Calculated properties

crystal  symmetry  case  functional  remark  result
Mo  Im-3m  jump of one solute Ag atom into a neighboring Mo vacancy, 2.73 Å jump with fractional vector 0.5, 0.5, 0.5  r2SCAN + a wind-force scattering model  this method missed its lab check; its sign is often wrong in transition metals  electron-wind parameter K = ρZ_wind for I ∥ jump vector, counted negative when the wind drives the atom along the electron flow -56 μΩ·cm
Ru  P63/mmc  jump of one solute Hf atom into a neighboring Ru vacancy, 2.7 Å jump with fractional vector 1, 1, 0  r2SCAN + a wind-force scattering model  this method missed its lab check; its sign is often wrong in transition metals  electron-wind parameter K = ρZ_wind for I ∥ jump vector, counted negative when the wind drives the atom along the electron flow 60 μΩ·cm
palladium monosilicide (PdSi)  Pnma  exchange of a host Si atom with a neighboring Si vacancy, jump distance 3.45 Å, fractional displacement (0, -1, 0)  LAK + a wind-force scattering model  the same calculation in r2SCAN missed its lab check; its sign is often wrong in transition metals; the jump passes through an intermediate minimum  electron-wind parameter K = ρZ_wind for I ∥ jump vector, counted negative when the wind drives the atom along the electron flow -187 μΩ·cm
intermetallic Al3Y  P6_3/mmc  exchange of a host Al atom with a neighboring Al vacancy, jump distance 2.78 Å, fractional displacement (0.14, -0.14, 0.5)  RPBE + a wind-force scattering model  the same calculation in r2SCAN missed its lab check; its sign is often wrong in transition metals  electron-wind parameter K = ρZ_wind for I ∥ jump vector, counted negative when the wind drives the atom along the electron flow -199 μΩ·cm
dihafnium silicide (Hf2Si)  I4/mcm  exchange of a host Si atom with a neighboring Si vacancy, jump distance 2.59 Å, fractional displacement (0, 0, -0.5)  LAK + a wind-force scattering model  the same calculation in r2SCAN missed its lab check; the scattering model may not suit this case; its sign is often wrong in transition metals  electron-wind parameter K = ρZ_wind for I ∥ jump vector, counted negative when the wind drives the atom along the electron flow 304 μΩ·cm
rhodium silicide (RhSi)  P2_13  exchange of a host Si atom with a neighboring Si vacancy, jump distance 2.9 Å, fractional displacement (0.18, 0.32, 0.5)  PBEsol + a wind-force scattering model  the same calculation in r2SCAN missed its lab check; the scattering model may not suit this case; may be far off, as the crystal has few carriers; its sign is often wrong in transition metals  electron-wind parameter K = ρZ_wind for I ∥ jump vector, counted negative when the wind drives the atom along the electron flow 61 μΩ·cm
Al3Nb  I4/mmm  jump of one host Nb atom into a neighboring Nb vacancy, 3.83 Å jump with fractional vector -1, 0, 0, D022 structure  PBEsol + a wind-force scattering model  the same calculation in r2SCAN missed its lab check; the scattering model may not suit this case; may be far off, as the crystal has few carriers; another atom leaves its site on the way; its sign is often wrong in transition metals  electron-wind parameter K = ρZ_wind for I ∥ jump vector, counted negative when the wind drives the atom along the electron flow -225 μΩ·cm
intermetallic Al3Lu  Pm-3m  exchange of a host Lu atom with a neighboring Lu vacancy, jump distance 4.16 Å, fractional displacement (1, 0, 0)  LAK + a wind-force scattering model  the same calculation in r2SCAN missed its lab check; another atom leaves its site on the way; its sign is often wrong in transition metals  electron-wind parameter K = ρZ_wind for I ∥ jump vector, counted negative when the wind drives the atom along the electron flow -208 μΩ·cm
rhodium (Rh)  Fm-3m  impurity-diffusion jump of one ruthenium atom into a neighboring rhodium vacancy, jump distance 2.69 Å, fractional displacement (0, 0.5, 0.5)  RPBE + a wind-force scattering model  the same calculation in r2SCAN missed its lab check; not relaxed in its magnetic state; its sign is often wrong in transition metals  electron-wind parameter K = ρZ_wind for I ∥ jump vector, counted negative when the wind drives the atom along the electron flow 49 μΩ·cm
intermetallic Mo3Al  Pm-3n  exchange of a host Al atom with a neighboring Al vacancy, jump distance 4.28 Å, fractional displacement (0.5, 0.5, 0.5)  LAK + a wind-force scattering model  the same calculation in r2SCAN missed its lab check; the scattering model may not suit this case; its sign is often wrong in transition metals  electron-wind parameter K = ρZ_wind for I ∥ jump vector, counted negative when the wind drives the atom along the electron flow 159 μΩ·cm
pentatitanium trisilicide (Ti5Si3)  P6_3/mcm  exchange of a host Ti atom with a neighboring Ti vacancy, 2.56 Å hop from the Ti 4d site to a symmetry-equivalent site, Δr = (0, 0, 0.5) in fractional coordinates  PBEsol + a wind-force scattering model  the same calculation in r2SCAN missed its lab check; may be far off, as the crystal has few carriers; not relaxed in its magnetic state; its sign is often wrong in transition metals  electron-wind parameter K = ρZ_wind for I ∥ jump vector, counted negative when the wind drives the atom along the electron flow -440 μΩ·cm
copper dialuminide (CuAl2)  I4/mcm  exchange of a host Cu atom with a neighboring Cu vacancy, jump distance 2.4 Å, fractional displacement (0, 0, -0.5)  LAK + a wind-force scattering model  the same calculation in r2SCAN missed its lab check  electron-wind parameter K = ρZ_wind for I ∥ jump vector, counted negative when the wind drives the atom along the electron flow -159 μΩ·cm
Ag  Fm-3m  jump of one solute Pd atom into a neighboring Ag vacancy, 2.9 Å jump with fractional vector 0, 0.5, 0.5  LAK + a wind-force scattering model  the same calculation in r2SCAN missed its lab check  electron-wind parameter K = ρZ_wind for I ∥ jump vector, counted negative when the wind drives the atom along the electron flow -83 μΩ·cm
intermetallic Al2Ti  Cmmm  exchange of a host Al atom with a neighboring Al vacancy, Al(4j) → equivalent Al site, jump distance 2.71 Å, fractional displacement (0.5, -0.15, 0), cell with a < b  LAK + a wind-force scattering model  the same calculation in r2SCAN missed its lab check; the scattering model may not suit this case; its sign is often wrong in transition metals  electron-wind parameter K = ρZ_wind for I ∥ jump vector, counted negative when the wind drives the atom along the electron flow 29 μΩ·cm
Ru2Si  Pnma  jump of one host Ru atom into a neighboring Ru vacancy, 2.69 Å jump with fractional vector -0.5, 0, -0.08, from the 4c Ru site whose nearest neighbor is Si at 2.45 Å to an equivalent one  r2SCAN + a wind-force scattering model  this method missed its lab check; its sign is often wrong in transition metals  electron-wind parameter K = ρZ_wind for I ∥ jump vector, counted negative when the wind drives the atom along the electron flow 386 μΩ·cm
iridium (Ir)  Fm-3m  impurity-diffusion jump of one rhodium atom into a neighboring iridium vacancy, jump distance 2.72 Å, fractional displacement (0, 0.5, 0.5)  RPBE + a wind-force scattering model  the same calculation in r2SCAN missed its lab check; the calculated sign isn't robust; its sign is often wrong in transition metals  electron-wind parameter K = ρZ_wind for I ∥ jump vector, counted negative when the wind drives the atom along the electron flow -1 μΩ·cm
hafnium monosilicide (HfSi)  Pnma  exchange of a host Hf atom with a neighboring Hf vacancy, jump distance 3.33 Å, fractional displacement (-0.35, 0.5, 0.25)  LAK + a wind-force scattering model  the same calculation in r2SCAN missed its lab check; its sign is often wrong in transition metals  electron-wind parameter K = ρZ_wind for I ∥ jump vector, counted negative when the wind drives the atom along the electron flow -96 μΩ·cm
aluminum (Al)  Fm-3m  impurity-diffusion jump of one palladium atom into a neighboring aluminum vacancy, jump distance 2.83 Å, fractional displacement (0, 0.5, 0.5)  r2SCAN + a wind-force scattering model  this method missed its lab check  electron-wind parameter K = ρZ_wind for I ∥ jump vector, counted negative when the wind drives the atom along the electron flow -236 μΩ·cm
copper (Cu)  Fm-3m  impurity-diffusion jump of one silicon atom into a neighboring copper vacancy, jump distance 2.53 Å, fractional displacement (0, 0.5, 0.5)  r2SCAN + a wind-force scattering model  this method missed its lab check  electron-wind parameter K = ρZ_wind for I ∥ jump vector, counted negative when the wind drives the atom along the electron flow -321 μΩ·cm
tantalum disilicide (TaSi2)  P6_222  exchange of a host Si atom with a neighboring Si vacancy, jump distance 2.62 Å, fractional displacement (0.32, 0.63, 0)  PBEsol + a wind-force scattering model  the same calculation in r2SCAN missed its lab check; the calculated sign isn't robust; its sign is often wrong in transition metals  electron-wind parameter K = ρZ_wind for I ∥ jump vector, counted negative when the wind drives the atom along the electron flow 14 μΩ·cm
scandium monosilicide (ScSi)  Cmcm  exchange of a host Si atom with a neighboring Si vacancy, jump distance 3.67 Å, fractional displacement (0, 0, -1)  RPBE + a wind-force scattering model  the same calculation in r2SCAN missed its lab check; not relaxed in its magnetic state; its sign is often wrong in transition metals  electron-wind parameter K = ρZ_wind for I ∥ jump vector, counted negative when the wind drives the atom along the electron flow -228 μΩ·cm
tungsten (W)  Im-3m  impurity-diffusion jump of one germanium atom into a neighboring tungsten vacancy, jump distance 2.74 Å, fractional displacement (0.5, 0.5, 0.5)  PBEsol + a wind-force scattering model  the same calculation in r2SCAN missed its lab check; its sign is often wrong in transition metals  electron-wind parameter K = ρZ_wind for I ∥ jump vector, counted negative when the wind drives the atom along the electron flow 43 μΩ·cm
intermetallic Al3Ni  Pnma  exchange of a host Al atom with a neighboring Al vacancy, Al(4c) → Al(8d) jump, distance 2.78 Å, vector (0.16, 0.19, 0.45) in fractional coordinates  r2SCAN + a wind-force scattering model  this method missed its lab check; its sign is often wrong in transition metals  electron-wind parameter K = ρZ_wind for I ∥ jump vector, counted negative when the wind drives the atom along the electron flow -142 μΩ·cm; effective wind charge number times resistivity, K, current along the b axis (negative if the atom is pushed with the electrons) -141 μΩ·cm; K (= ρ·Z_wind, j ∥ c, negative along the electron flow) -117 μΩ·cm
intermetallic Al8Mo3  C2/m  exchange of a host Al atom with a neighboring Al vacancy, Al(4i) → equivalent Al site, each with nearest neighbor Al at 2.65 Å, jump distance 2.65 Å, fractional displacement (-0.04, -0.5, 0.18), cell angle β = 101°  r2SCAN + a wind-force scattering model  this method missed its lab check; the scattering model may not suit this case; may be far off, as the crystal has few carriers; the calculated sign isn't robust; its sign is often wrong in transition metals  electron-wind parameter K = ρZ_wind for I ∥ jump vector, counted negative when the wind drives the atom along the electron flow -527 μΩ·cm